Simulation summary

GeSi$_{11}$ [R3], neutral Si-site vacancy (site 3 of 7), 48-atom cell, Si-rich; r2SCAN+rVV10; ΔE$_f$ 3.92 eV
La$_2$Ir$_4$ZnGe$_3$ [P-4m2], neutral Ir-site vacancy (site 1 of 3), 30-atom cell, from the pure elements; hybrid DFT (HSE06) (remark: doubtful: it includes the strain energy of another functional's geometry); ΔE$_f$ 1.90 eV
rock-salt cerium monoxide, neutral O-site vacancy, 32-atom cell, Ce-rich; hybrid DFT (HSE06) (remark: doubtful: it includes the strain energy of another functional's geometry); ΔE$_f$ 0.72 eV
Ti$_3$Ta$_2$NbRu$_6$ [P4mm], neutral Ru-site vacancy (next to 2 Nb and 6 Ti), 24-atom cell, from the pure elements; hybrid DFT (HSE06) (remark: doubtful: it includes the strain energy of another functional's geometry); ΔE$_f$ 2.15 eV
Zr$_2$CoPt$_3$Si$_4$ [P-4m2], neutral Si-site vacancy (site 2 of 3), 40-atom cell, from the pure elements; DFT (r2SCAN) (remark: doubtful: it includes the strain energy of another functional's geometry); ΔE$_f$ 1.74 eV
In$_3$Al$_3$As$_2$Sb$_4$ [Cm], neutral Al-site vacancy (next to 1 As and 3 Sb), 36-atom cell, from the pure elements; PBEsol+D3(BJ) (remark: doubtful: it includes the strain energy of another functional's geometry); ΔE$_f$ 1.60 eV
ScPt$_2$Ga$_7$ [I4/mmm], neutral Sc-on-Ga antisite (10-fold site), 30-atom cell, from the pure elements; optPBE-vdW (remark: doubtful: it includes the strain energy of another functional's geometry); ΔE$_f$ -1.10 eV
Y$_4$Ga$_3$Al [Pmm2], neutral Y-site vacancy (next to 2 Al and 5 Ga), 32-atom cell, from the pure elements; hybrid DFT (HSE06) (remark: doubtful: it includes the strain energy of another functional's geometry); ΔE$_f$ 3.66 eV
PtAu$_4$Ag [Cmc2$_1$], neutral Ag-on-Au antisite (next to 3 Ag, 7 Au and 2 Pt), 36-atom cell, from the pure elements; DFT-PBEsol; ΔE$_f$ -0.06 eV
Fe$_3$PtNi$_{12}$ [Pmmm], neutral Fe-on-Ni antisite (site 4 of 5), 32-atom cell, from the pure elements; DFT-PBEsol; ΔE$_f$ -0.04 eV
Fr3TeSe [P3], neutral Se-on-Te antisite (site 1 of 2), 30-atom cell, from the pure elements; PET-MAD-S 1.6 (machine-learned potential) (remark: doubtful: it relaxed to a cell whose proportions differ from the given one's by over 8%); ΔE$_f$ 0.04 eV
SrMg$_2$Ir$_4$Si$_4$ [I-42m], neutral Ir-site vacancy, 33-atom cell, from the pure elements; mBEEF (remark: doubtful: it includes the strain energy of another functional's geometry); ΔE$_f$ 2.55 eV
Zr$_4$IrPt [P4/mcc], neutral Pt self-interstitial, 24-atom cell, from the pure elements; hybrid DFT (HSE06) (remark: doubtful: it includes the strain energy of another functional's geometry); ΔE$_f$ 0.04 eV
Sc$_5$Ir$_3$ [P6$_3$/mcm], neutral Sc-on-Ir antisite, 32-atom cell, Sc-rich; DFT-PBEsol; ΔE$_f$ 0.90 eV
YbPt$_2$B [P6$_2$22], neutral B-site vacancy, 36-atom cell, from the pure elements; DFT (r2SCAN); ΔE$_f$ 1.83 eV
Pd$_4$Cu$_5$ [Immm], neutral Cu-on-Pd antisite, 27-atom cell, Cu-rich; r2SCAN+D3(BJ); ΔE$_f$ -0.13 eV